First-principles data

formula; system; method; quadrupole coupling eQVzz/h of ⁶⁷Zn [MHz]; field-gradient asymmetry η; net spin on the atom (in its Voronoi cell) [electrons]; net s spin on the atom (in its PAW sphere) [electrons]; net p spin on the atom (in its PAW sphere) [electrons]; net d spin on the atom (in its PAW sphere) [electrons]
Si (silicon); substitutional zinc complexed with an iron interstitial defect, charge 0, spin 2, about Cs symmetry, nucleus: Zn with 4 Si at 2.29 to 2.48 Å and 1 Fe at 2.41 Å, part of the defect, 2.41 Å from the atom with the most spin; DFT-HSE06; -32.1; 0.40; 0.078; -0.003; 0.029; 0.005